DFT results

PBEsol+U predicts that N substituting for O (5-fold site) in La2FeAlO6 (space group C2/m) (16.7% N) has a net magnetic moment of the simulation cell (spin only) of 4 μ_B and a largest local magnetic moment (spin contribution) of 3.541 μ_B.